Calculated properties

K2SrCdSb2 in Pmc21 was studied in r2SCAN+rVV10, where its calculated Eg^dir equals 0.71 eV and its calculated band gap including spin-orbit coupling equals 0.55 eV. Ti2VO6 in P42/mnm was studied in HSE06, where its calculated Eg^dir equals 2.84 eV. LiCaGaP2 in C2/m was studied in HSE06, where its calculated Eg^dir equals 1.79 eV and its calculated band gap including spin-orbit coupling equals 1.60 eV. Within r²SCAN, Ra2AcBiO6 in R-3 is found to have a calculated Eg^dir of 2.84 eV and a calculated band gap including spin-orbit coupling of 2.37 eV. Within HSE06, SrZn2Ti2O7 in Imm2 is found to have a calculated Eg^dir of 4.84 eV and a calculated band gap including spin-orbit coupling of 4.17 eV. C14H19NO5 in P-1 was studied in r2SCAN+rVV10, where its calculated Eg^dir equals 4.39 eV. C18H28Cl2F10P2Pd in P-1 was studied in HSE06, where its calculated Eg^dir equals 3.92 eV and its calculated band gap including spin-orbit coupling equals 3.88 eV. CsTlFe2I8 in P-3 was studied in HSE06, where its calculated Eg^dir equals 2.04 eV and its calculated band gap including spin-orbit coupling equals 1.85 eV.